Calculated properties

Q: What does r²SCAN+SOC give for conduction electrons in orthorhombic strontium iridium boride SrIr₂B₂ (space group Fddd) (remark: The undoped crystal's own electrons and holes change the coefficient by 10 μV/K or more up to 10²¹ per cm³ at 300 K, up to 10²¹ at 600 K and up to 10²¹ at 900 K, and the second set's often at heavier doping and lower temperature too. Those values, of which some even have their sign reversed, hang on the overlap, and on giving electrons and holes the same relaxation time. r2SCAN can close a real gap. HSE06 gives these bands no gap)?
A: The Seebeck coefficient at 600 K (doping 1e+18 per cm³) is 30 μV/K, the Seebeck coefficient at 600 K (doping 1e+19 per cm³) is 30 μV/K, the Seebeck coefficient at 600 K (doping 1e+20 per cm³) is 29 μV/K and the Seebeck coefficient at 600 K (doping 1e+21 per cm³) is 12 μV/K.